First-principles data

formula; case; method; remark; result
cyclo-CCHCHCHCH adsorbed on the Al/Ru-terminated RuAl(110) surface; -; r2SCAN+rVV10//rev-vdW-DF2; "the same calculation in rev-vdW-DF2 missed its lab check; the slab's lower magnetic state isn't used"; formation energy (against CH4(g) and H2(g)) 5.41 eV
SiH3SiH2 coadsorbed with acac on Mo(321) (acac preadsorbed at 1.8 nm⁻²); 1.67 nm² cell, acac: acetylacetonate; rev-vdW-DF2; "this method missed its lab check on clean surfaces; an adsorbate has partly split; an adsorbed state may be short-lived; the layer has a lower arrangement that the search missed"; formation energy (against SiH4(g) and H2(g)) -2.41 eV
Ir(PF3)4 on O-precovered Ir(111) (5.0 O/nm²); simulation cell of 1.61 nm² in the surface plane; RPBE//rev-vdW-DF2; "the same calculation in rev-vdW-DF2 missed its lab check on clean surfaces; a pose with a barely broken bond is lower; an adsorbed state may be short-lived"; "formation energy (against Ir(s), HF(g), PH3(g) and H2(g)) -2.97 eV; change in adsorption energy from the clean surface (positive if weaker) 1.35 eV"
atomic H adsorbed on Al/Ni-terminated NiAl(110) precovered with 2.4 dmap per nm²; 1.64 nm² cell, dmap: 1-dimethylamino-2-propoxide; RPBE//rev-vdW-DF2; "the same calculation in rev-vdW-DF2 missed its lab check on clean surfaces; the layer rearranges into a lower form than its reference"; formation energy (against H2(g)) -0.18 eV
substitutional P on an In site near the Al2O3/InP(001) interface with In-terminated InP; 3.0 Å into the InP from interface 1, the upper cation-terminated (001) face of InP against Al2O3, at a site bonded to 4 P, Fermi level at the VBM of InP, against black P and tetragonal In; HISS; "one site in one model; a hybrid's energy for a metal is a doubtful reference; not checked against measurements"; formation energy (charge +1) 2.10 eV
substitutional Hf on an In site near the amorphous HfO2/amorphous In2O3 interface; 3.0 Å into the amorphous In2O3 from interface 1, at a site bonded to 6 O, Fermi level at the VBM of amorphous In2O3, against hcp Hf and tetragonal In; DFT (r2SCAN); "one site in one model; includes a wider rearrangement of the stack; not converged with the cell's size; not checked against measurements"; formation energy (charge +3) -8.05 eV
CH2CH2I on CH2CHCH2-precovered Rh(111) (3.0 CH2CHCH2/nm²); simulation cell of 1.01 nm² in the surface plane; r2SCAN+rVV10//rev-vdW-DF2; "the same calculation in rev-vdW-DF2 missed its lab check on clean surfaces; the layer rearranges into a higher form than its reference, and a lower one may exist; an adsorbed state may be short-lived; the slab's lower magnetic state isn't used"; formation energy (against CH4(g), HI(g) and H2(g)) 1.00 eV
vacancy on the Ga site near the interface of SiO2 on both polar surfaces of Al0.25Ga0.75N; 3.9 Å into the Al0.25Ga0.75N from interface 2, the N face, (000-1), of Al0.25Ga0.75N against SiO2, at a site bonded to 4 N, Fermi level at the VBM of Al0.25Ga0.75N, against α-Ga; hybrid DFT (HSE06); "one site in one model; not converged with the cell's size; an unsure charge correction; a hybrid's energy for a metal is a doubtful reference; not checked against measurements"; "formation energy (charge -2) 10.95 eV; formation energy (charge -3) 13.16 eV"
a-Y2O3/a-SiO2 interface with a nearby oxygen vacancy; distance to interface 1 = 3.0 Å, in a-SiO2, Si coordination number 2, EF − E_VBM(a-Y2O3) = 0, μ from the O2 molecule; DFT (r2SCAN); "one site in one model; not checked against measurements"; "formation energy (charge +1) 4.95 eV; formation energy (charge 0) 4.90 eV"
extra oxygen atom in an interstitial position near the (001) Si/SiO2 boundary (atomistic model 3); distance 2.4 Å into a-SiO2 from interface 1, bonding: 2 Si (charge 0), 2 Si (charge -2), EF = VBM of Si, referenced to O2 molecules; DFT (r2SCAN); "one site in one model; the defect moves or rebonds away from this site; not checked against measurements"; formation energy (charge 0) 1.19 eV
CH2CCH adsorbed on Al/Cu-terminated η2-CuAl(001) (axes b < c < a); -; r2SCAN+rVV10//rev-vdW-DF2; the same calculation in rev-vdW-DF2 missed its lab check; formation energy (against CH4(g) and H2(g)) 3.83 eV
Si on Al's site near the interface of amorphous Al2O3 on amorphous InGa3Zn2O8; 0.3 Å into the amorphous Al2O3 from interface 2, at a site bonded to 4 O, Fermi level at the VBM of amorphous InGa3Zn2O8, against Si and fcc Al; DFT (r2SCAN); "one site in one model; not checked against measurements"; formation energy (charge +1) -1.47 eV